Computed values

Formula  Case  Functional  Remark  Base-10 logarithm of the first-order rate constant in s⁻¹ for reaction of the adsorbed reactant at 25 °C  Base-10 logarithm of the first-order rate constant in s⁻¹ for reaction of the adsorbed reactant at 250 °C  Base-10 logarithm of the first-order rate constant in s⁻¹ for reaction of the adsorbed reactant at 600 °C
low-cristobalite SiO2(101) with 4.9 OCH3 per square nanometre  etch step (*O)3Si(OCH3) + HF(g) + H2O(g) → (*O)2SiF(OCH3) + *OH + H2O(g) (HF breaking the Si-O back bond, with H2O as the proton's relay), simulation box with 1.63 nm² in-plane area  transition-state theory on RPBE//r2SCAN+rVV10  r2SCAN+rVV10 missed its lab check on barriers; the products lie above the transition state  -17.4  -5.1  1.4